Calculated properties

Task: estimate the r²SCAN result for a V_O–2F complex near the o-Hf₀.₅Zr₀.₅O₂(100)/a-SiO₂ interface (a-SiO₂ side of interface 1, d = 5.7 Å) (remark: one site in one model; includes a wider rearrangement of the stack; not checked against measurements).
Answer: binding energy (positive if bound) relative to 2 separate atoms of interstitial F 5.9 Å into the amorphous SiO2 (Fermi level at the VBM of orthorhombic Hf0.5Zr0.5O2) 6.54 eV and binding energy (positive if bound) relative to 2 separate atoms of interstitial F 5.9 Å into the amorphous SiO2 (Fermi level at mid-gap of orthorhombic Hf0.5Zr0.5O2) 6.54 eV